Calculated properties

Calculations on hexagonal BaCdOS in P6_3mc, #186 with PET-OMat, on slabs that it relaxed and DFT didn't yield a mean surface energy γ of the equilibrium morphology, with slab geometries optimised by an ML potential alone of 0.47 J/m2, a surface area contribution of the main facet family to the equilibrium morphology (slabs optimised with an ML potential alone) of 64 %, an equilibrium morphology flatness (slabs optimized with a machine-learning force field alone) of 1, an equilibrium morphology elongation from slabs optimized solely with a machine-learned force field of 2.28 and an equilibrium morphology sphericity from slabs optimized solely with a machine learning force field of 0.86.